Calculated properties

crystal & symmetry & system & method & defect formation energy [eV] \\
\hline
Be4NiPd3 & P4/mmm, tetragonal & neutral Ni vacancy defect (VNi), in the nickel-rich limit & r²SCAN & 1.62 \\
LiAl5Te4 & I-4 & neutral Al vacancy, Al-rich & r2SCAN+rVV10 & 1.31 \\
aluminum monotelluride & P-3m1, trigonal & neutral Al vacancy defect (VAl), in the aluminum-rich limit & r2SCAN+rVV10 & 1.04 \\
Ag3Al4LaO12 & Im-3, cubic & neutral O vacancy defect (VO), in the oxygen-rich limit & r²SCAN & 2.63 \\